Computed values

At the r2SCAN level, a Zn atom (bonded to 5 O; to 4 O without the defect; 2.33 Å from the defect) at interstitial H (charge -1; as a hydroxyl; nearest metals Zn at 2.3 Å, In at 2.6 Å, Zn at 2.9 Å, In at 2.9 Å and Ga at 2.9 Å) in amorphous InGaZnO4 of low density (5.53 g/cm³) (remark: not checked against measurements; a learned potential made the glass; metals trap two of the electrons, and in HSE06 such forms are almost never as stable as charge +1; without the cell's charged background, about 0.2 eV higher per unit of positive charge; with the core hole its sign may differ) shows an initial-state zinc 1s core-electron binding energy minus its mean value in the film without defects of -0.07 eV and an initial-state chemical shift of the Zn 1s XPS binding energy from the same atom's defect-free value of -0.60 eV.